Simulation summary

crystal & symmetry & theory & estimated energy of Ce³⁺'s lowest 4f-5d absorption [eV] \\
\hline
I$_5$PSr$_4$ & C2/m, monoclinic & r²SCAN+U ΔSCF, scaled to measurement & 2.60 \\
AlGaS$_4$Sr & P4/nbm, tetragonal & r²SCAN+U ΔSCF, scaled to measurement & 3.16 \\
Li$_2$O$_4$SiSr & P3$_1$21, trigonal & r²SCAN+U ΔSCF, scaled to measurement & 3.33 \\
Ca$_2$N$_8$Si$_5$ & Cc, monoclinic & r²SCAN+U ΔSCF, scaled to measurement & 3.03 \\